Simulation summary

With DFT (PBEsol), we obtain for MgIrAl₂ in Cmcm a mass per unit volume of 6.67 g/cc and a DOS at the Fermi level of 0.38 per eV per atom.
With r2SCAN+rVV10, we obtain for NiAs-type titanium monotelluride (no spin) a mass per unit volume of 6.92 g/cc, a crystal binding energy relative to isolated atoms of 4.42 eV per atom and a DOS at the Fermi level of 0.765 per eV per atom.
With DFT (r2SCAN), we obtain for K₂Na₃LiSb₂ in P4̄m2 a mass per unit volume of 3.01 g/cc, a formation energy ΔEcp relative to the most competing phases of 27 meV atom⁻¹ and a crystal binding energy relative to isolated atoms of 2.04 eV per atom.
With r2SCAN+D4, we obtain for Lu2BiSbO6 in R3 a mass per unit volume of 8.00 g/cc and a formation energy ΔEcp relative to the most competing phases of 121 meV atom⁻¹.
Calculations on Tm₂NiAs₂ in P6₃/mmc with DFT (r2SCAN) yield a mass per unit volume of 9.23 g/cc, a formation energy ΔEcp relative to the most competing phases of 28 meV atom⁻¹ and a DOS at the Fermi level of 0.21 per eV per atom.
Calculations on ScSbO₃ in R3̄ with DFT (r2SCAN) yield a mass per unit volume of 4.18 g/cc, a formation energy ΔEcp relative to the most competing phases of 32 meV atom⁻¹ and a crystal binding energy relative to isolated atoms of 5.60 eV per atom.
Calculations on Pt₄Zn₃Ge₃Si₂ in P4̄3m with DFT (r2SCAN) yield a mass per unit volume of 10.17 g/cc, a formation energy ΔEcp relative to the most competing phases of 75 meV atom⁻¹, a crystal binding energy relative to isolated atoms of 4.41 eV per atom and a DOS at the Fermi level of 0.47 per eV per atom.
Calculations on Li2SrNi2Si2 in R-3m with DFT (r2SCAN) yield a mass per unit volume of 3.84 g/cc, a crystal binding energy relative to isolated atoms of 3.71 eV per atom and a DOS at the Fermi level of 0.582 per eV per atom.
With DFT (r2SCAN), we obtain for Ni₃Ga₂Si in P6/mmm a mass per unit volume of 7.05 g/cc, a formation energy ΔEcp relative to the most competing phases of 124 meV atom⁻¹, a crystal binding energy relative to isolated atoms of 4.39 eV per atom and a DOS at the Fermi level of 0.49 per eV per atom.
Calculations on scandium oxyiodide in P4/nmm with r2SCAN+rVV10 yield a mass per unit volume of 4.99 g/cc, a formation energy ΔEcp relative to the most competing phases of 38 meV atom⁻¹ and a crystal binding energy relative to isolated atoms of 5.64 eV per atom.
With r2SCAN+rVV10, we obtain for RbPdH₂ in P4/mmm a mass per unit volume of 5.33 g/cc, a formation energy ΔEcp relative to the most competing phases of 53 meV atom⁻¹, a crystal binding energy relative to isolated atoms of 2.73 eV per atom and a DOS at the Fermi level of 0.11 per eV per atom.
Calculations on AgIrO2 in R-3m with r2SCAN+rVV10 yield a mass per unit volume of 10.49 g/cc, a formation energy ΔEcp relative to the most competing phases of 236 meV atom⁻¹ and a crystal binding energy relative to isolated atoms of 4.62 eV per atom.